| Compound | Method | Remark | Result |
|---|---|---|---|
| P3221 SiO2(10-10)/P3121 AlPO4(10-10) | r2SCAN+rVV10 | - | work of separation 2.72 J/m²; shortest distance across 1.68 Å; interface dipole -1.73 eV |
| C2/m Ni3Sn4(001)/I4/mmm TaNi2(001) | r2SCAN+rVV10 | - | work of separation 3.17 J/m²; shortest distance across 2.17 Å; contact potential -0.776 eV |
| Fm-3m ZrN(100) deposited on Pca21 ZrO2(100) | r2SCAN+rVV10 with HSE06 band edges | this method failed a lab check: a barrier's change between two metals on one substrate | electron barrier 0.959 eV; hole barrier 4.54 eV |
| In0.3125Al0.6875As0.6875Sb0.3125/InP1−xSbx (x = 0.1875) heterostructure on InP(110) | HSE06 + spin-orbit coupling | - | electron barrier from the first layer into the second -0.610 eV; hole barrier from the first layer into the second 0.0136 eV; calculated first layer's gap 1.46 eV; calculated second layer's gap 0.860 eV |
| Pnma LaCrO3(100)/F-43m InSb(110) | r2SCAN+rVV10 | - | work of separation 0.814 J/m²; shortest distance across 2.17 Å; interface dipole -0.669 eV |
| film of P63mc PbI2(0001) [4H polytype] on Pa-3 FeS2(100) | r2SCAN+rVV10 with HSE06 band edges | - | valence offset (film less substrate) -0.303 eV; conduction offset (film less substrate) -0.343 eV |
| Fm-3m Fe3Si(110)/P-4m2 InGaAs2(112) [zincblende (110)] | r2SCAN+rVV10 | - | shortest distance across 2.38 Å; interface dipole 0.601 eV |
| Fm-3m HfO2(111) on Pm-3m BaZrO3(100) | r2SCAN+rVV10 with HSE06 band edges | - | valence offset (film less substrate) -0.166 eV; conduction offset (film less substrate) 0.587 eV |